compound  symmetry  theory  result
ZnHfTeO6  P-31c  DFT (r2SCAN)  Zn-site Vzz 0.78 ×10²¹ V/m²; (Vxx − Vyy)/Vzz at the Zn site 0.00; Zn quadrupolar coupling magnitude 2.31 MHz; highest nuclear quadrupole resonance frequency of zinc 0.694 MHz; Hf-site Vzz 24.9 ×10²¹ V/m²; (Vxx − Vyy)/Vzz at the Hf site 0.00
CrPd2Se2  Ibam  DFT (r2SCAN)  formation enthalpy -0.31 eV/atom
Co4HfV  F-43m  DFT (r2SCAN)  local magnetic moment on Hf -0.14 μB; local magnetic moment on V 1.61 μB; local magnetic moment on Co 1.53 μB
MnFeAl12  Amm2  DFT (r2SCAN)  Mn 3d orbital occupancy per atom 6.3; normalized first moment of the occupied Mn 3d projected density of states about EF -1.75 eV; Fe 3d orbital occupancy per atom 7.2; normalized first moment of the occupied Fe 3d projected density of states about EF -1.89 eV; Al 3p orbital occupancy per atom 2.1; normalized first moment of the occupied Al 3p projected density of states about EF -4.37 eV
V4AuC3  P63/mmc  DFT (r2SCAN)  calculated Eg^SOC 0.00 eV
N2SSbTi4  P-6m2  DFT (r2SCAN)  elastic constant C11 274 GPa; elastic constant C12 137 GPa; elastic constant C13 109 GPa; elastic constant C33 291 GPa; elastic constant C44 115 GPa
In2IrLa  Cmcm  DFT (r2SCAN)  mean net atomic charge of La from Bader analysis 1.44 e; mean net atomic charge of Ir from Bader analysis -1.58 e; mean net atomic charge of In from Bader analysis 0.07 e
AlLiP2Se6  C2  hybrid DFT (HSE06)  calculated minimum direct energy gap 2.87 eV; calculated Eg^SOC 2.77 eV